DFT results

## TiBeSi [Pnma]
DFT-r2SCAN results
r²SCAN adsorption energy difference ΔE_Cl − ΔE_OH: 0.03 eV